Computed values

1. BH2 adsorbed on Ru(10-15): r2SCAN+rVV10//rev-vdW-DF2 (remark: the same calculation in rev-vdW-DF2 missed its lab check) formation energy (against BH3(g) and H2(g)) -2.93 eV